First-principles data

formula	case	functional	remark	result
amorphous 3:1:1 indium-gallium-zinc oxide	In atom (bonded to 6 O; 3.42 Å from the defect) at interstitial H (charge -1; as a hydroxyl; nearest metals In at 2.7 Å, In at 2.8 Å, In at 2.9 Å, Ga at 2.9 Å and Zn at 3.1 Å)	HSE06 on r2SCAN geometries	such values missed their lab check, which had only other elements; a learned potential made the glass; it may ionize in a larger cell; metals trap two of the electrons, and in HSE06 such forms are almost never as stable as charge +1; includes a lasting rearrangement of the glass	C_Q (e²qQ/h) of ¹¹⁵In -152 MHz
orthorhombic Pca2₁ HfO2 with Zr on 50% of cation sites, the dopants ordered in consecutive neighbouring cation planes perpendicular to the polar phase's b axis	uniform switching with interconversion of polar and spacer layers, Hf16Zr16O64 supercell, no external stress	r2SCAN+rVV10	not checked against measurements	total energy change on polarization reversal with the dopant configuration frozen 0.9 meV per formula unit; switched charge density along c divided by two (P_s) 53.8 μC cm⁻²